Calculated properties

crystal, symmetry, functional, mean distance from the Bi site to its 4 nearest neighbours [Å]
monoclinic In4AlP4Bi, Cm, PBE, 2.840
monoclinic BiAl3O6, Cm, PBE, 2.278